DFT results

We ran r2SCAN on the (100) face of tetragonal ZrAuCu (I4mm, #107) (t_film = 3.4 Å) and found that its work function φ is 3.71 eV.

We ran WC on the neutral point defect Cu_{i} in monoclinic Au8CuGe2 (C2/m, #12) (33-atom supercell, referenced to the pure elements) (remark: doubtful: it includes the strain energy of another functional's geometry) and found that its ΔEf is 0.02 eV.

When the point defect P_{N} (next to 3 Nb and 3 Zr) in monoclinic ordered ZrTa0.5Nb1.5N3 (Pm, #6) (1 of 12 replaced) is calculated with HSE06, the D(E) averaged from about 0.4 eV below to about 0.4 eV above EF is 0.266 states/eV per atom.

We ran PBEsol on the (100) face of tetragonal V2PtSi2 (P4/mbm, #127) (t_film = 12.4 Å) and found that its work function φ is 4.16 eV.